Computed values

Formula & Space group & Case & Functional & Result \\
\hline
hexagonal LiO & - & Zr substitutional on Li (site 2 of 2), 1 in 16 & HSE06 & lattice constant a 3.098 Å; lattice constant c 8.257 Å; mean distance from the doped site to its 6 nearest neighbours 2.071 Å; change in volume per atom 7.052 % \\
Y4SeS2(10-11) surface & R-3m & 13.3 Å film & r²SCAN+D3(BJ) & density of states within about 0.2 eV of the Fermi level 0.627 states/eV per atom \\